| Crystal | Theory | d_min (film–substrate) [angstrom] | Dipole-induced potential shift at the interface [eV] |
|---|---|---|---|
| Fm-3m Co2MnSn(100) on Pm-3m BaZrO3(100) | r2SCAN+rVV10 | 1.93 | 1.03 |